Calculated properties

(001)-oriented NbNi₂Ir surface (Cmcm, no. 63)
functional: the study of adsorption in HSE06+D4 (starting from r2SCAN's structures)
ΔE_ads(CO) at the HSE06-D4 level: -2.33 eV

(001)-oriented K₂FeF₅ surface (Pnma, no. 62)
functional: the study of adsorption in HSE06+D4 (starting from r2SCAN's structures)
ΔE_ads(CO) at the HSE06-D4 level: -0.18 eV

(112̄0)-oriented HgGa₄Sb₄Te surface (R3m, no. 160)
functional: the study of adsorption in HSE06+D4 (starting from r2SCAN's structures)
ΔE_ads(CO) at the HSE06-D4 level: -0.45 eV

(010)-oriented ordered Sb₂Se₁.₅S₁.₅ surface (Pmc2₁, no. 26)
functional: the study of adsorption in HSE06+D4 (starting from r2SCAN+rVV10's structures)
ΔE_ads(CO) at the HSE06-D4 level: -0.14 eV

(100)-oriented luzonite-type In₀.₂₅Ga₀.₇₅As surface
functional: the study of adsorption in HSE06+D4 (starting from r2SCAN's structures)
ΔE_ads(CO) at the HSE06-D4 level: -0.26 eV

(110)-oriented Ag₂HgGeTe₄ surface (I4̄, no. 82)
functional: the study of adsorption in HSE06+D4 (starting from r2SCAN's structures)
ΔE_ads(CO) at the HSE06-D4 level: -0.46 eV

MoAlGe (F222), (111) surface
functional: the study of adsorption in HSE06+D4 (starting from r2SCAN's structures)
remark: on one of two sides that nearly tie
ΔE_ads(CO) at the HSE06-D4 level: -1.75 eV

ZnSnAsP (Cc), (010) surface, slab: large
functional: the study of adsorption in HSE06+D4 (starting from r2SCAN's structures)
ΔE_ads(CO) at the HSE06-D4 level: -0.73 eV

CuPtSbS2 (Pnma), (001) surface, slab: large
functional: the study of adsorption in HSE06+D4 (starting from r2SCAN+rVV10's structures)
ΔE_ads(CO) at the HSE06-D4 level: -0.77 eV

(102̄)-oriented Na₂AgF₄ surface (P2₁/c, no. 14)
functional: the study of adsorption in HSE06+D4 (starting from r2SCAN's structures)
ΔE_ads(CO) at the HSE06-D4 level: -0.20 eV

MgBeSn2P4 (I-4), (100) surface
functional: the study of adsorption in HSE06+D4 (starting from r2SCAN's structures)
ΔE_ads(CO) at the HSE06-D4 level: -1.00 eV

CsMnCl₃ (caesium manganese chloride) (R3̄m, no. 166), (101̄1) slab
functional: the study of adsorption in HSE06+D4 (starting from r2SCAN's structures)
ΔE_ads(CO) at the HSE06-D4 level: -0.22 eV